LAK on r2SCAN geometries predicts that heavily doped Si (Fd-3m) with Zn substituting for 0.781% of the host atoms (3.9×10²⁰ cm⁻³) (periodically repeated neutral dopants, lattice constants fixed at the undoped r2SCAN values, no SOC) (remark: not checked against measurements; its carriers are neither clearly free nor bound) has a host-core-aligned shift of the conduction band minimum (CBM) with doping of 0.042 eV, a spectral weight P_Km(k) of the conduction band edge state of 99 %, a Zn character of the CBM of 0.4 % and an exchange splitting of the conduction band minimum (minority minus majority spin) of 0.003 eV. TASK on r2SCAN geometries gives Be-doped 3C-SiC (F-43m) with 3.12% of the Si sites substituted (1.5×10²¹ cm⁻³) (neutral dopants in a periodic supercell, lattice constants fixed at the undoped r2SCAN values, 3m site symmetry, without SOC) (remark: not checked against measurements; another form is close in energy, and other methods may prefer it; its carriers are neither clearly free nor bound) a host-core-aligned shift of the conduction band minimum (CBM) with doping of 0.155 eV, a spectral weight P_Km(k) of the conduction band edge state of 99 %, a Be character of the CBM of 0.6 % and an exchange splitting of the conduction band minimum (minority minus majority spin) of 0.006 eV.